DFT results

LaAgTe2 (P21/c)
functional: r2SCAN+rVV10
max. phonon frequency: 161 1/cm
highest zone-center longitudinal optical phonon frequency: 161 1/cm
DOS-weighted average phonon frequency ω_av: 95 1/cm
Debye characteristic temperature from the first moment of the phonon spectrum: 183 K
width of the widest forbidden frequency range between phonon bands: 0 1/cm
zero-point energy (ZPE): 17.7 meV atom⁻¹

PrVO4 (I41/amd)
functional: DFT (r2SCAN)
max. phonon frequency: 952 1/cm
highest zone-center longitudinal optical phonon frequency: 951 1/cm
DOS-weighted average phonon frequency ω_av: 377 1/cm
Debye characteristic temperature from the first moment of the phonon spectrum: 724 K
width of the widest forbidden frequency range between phonon bands: 266 1/cm
zero-point energy (ZPE): 70.2 meV atom⁻¹

C8H9F8N4NiSb (P4/nmm, no. 129)
functional: r2SCAN+rVV10
max. phonon frequency: 3244 1/cm
DOS-weighted average phonon frequency ω_av: 887 1/cm
Debye characteristic temperature from the first moment of the phonon spectrum: 1702 K
width of the widest forbidden frequency range between phonon bands: 1552 1/cm
zero-point energy (ZPE): 165.0 meV atom⁻¹
heat capacity per unit mass at constant volume and 298 K: 0.762 J/(g K)

Hf2NbC3 (P-3m1, no. 164)
functional: DFT (r2SCAN)
max. phonon frequency: 710 1/cm
DOS-weighted average phonon frequency ω_av: 369 1/cm
Debye characteristic temperature from the first moment of the phonon spectrum: 708 K
width of the widest forbidden frequency range between phonon bands: 211 1/cm
zero-point energy (ZPE): 68.6 meV atom⁻¹
heat capacity per unit mass at constant volume and 298 K: 0.230 J/(g K)

SrLaRhO4 (I4mm)
functional: DFT (r2SCAN)
remark: has imaginary modes; may be too low, without LO-TO splitting
max. phonon frequency: 767 1/cm

Ag2(O2)F3 (P-1)
functional: DFT (r2SCAN)
remark: has imaginary modes; may be too low, without LO-TO splitting
max. phonon frequency: 1436 1/cm

Mn2CrSe3S (Cm)
functional: DFT (r2SCAN)
max. phonon frequency: 307 1/cm
DOS-weighted average phonon frequency ω_av: 168 1/cm
Debye characteristic temperature from the first moment of the phonon spectrum: 322 K
width of the widest forbidden frequency range between phonon bands: 20 1/cm
zero-point energy (ZPE): 31.2 meV atom⁻¹
heat capacity per unit mass at constant volume and 298 K: 0.381 J/(g K)

CaRu2P2 (I4/mmm, no. 139)
functional: DFT (r2SCAN)
max. phonon frequency: 417 1/cm
DOS-weighted average phonon frequency ω_av: 242 1/cm
Debye characteristic temperature from the first moment of the phonon spectrum: 464 K
width of the widest forbidden frequency range between phonon bands: 72 1/cm
zero-point energy (ZPE): 45.0 meV atom⁻¹
heat capacity per unit mass at constant volume and 298 K: 0.361 J/(g K)

BaMg4Ge3 (P4/mmm, no. 123)
functional: DFT (r2SCAN)
remark: may be too low, without LO-TO splitting
max. phonon frequency: 311 1/cm

Ca2TiSnSi2O10 (P-1)
functional: DFT (r2SCAN)
max. phonon frequency: 1026 1/cm
highest zone-center longitudinal optical phonon frequency: 1020 1/cm
DOS-weighted average phonon frequency ω_av: 432 1/cm
Debye characteristic temperature from the first moment of the phonon spectrum: 828 K
width of the widest forbidden frequency range between phonon bands: 88 1/cm
zero-point energy (ZPE): 80.3 meV atom⁻¹

Sn4TeSe2S (P2/m, no. 10)
functional: r2SCAN+rVV10
remark: has imaginary modes; may be too low, without LO-TO splitting
max. phonon frequency: 185 1/cm

pyrochlore Hg2Mn2SF6
functional: r2SCAN+U
remark: has imaginary modes; may be too low, without LO-TO splitting
max. phonon frequency: 448 1/cm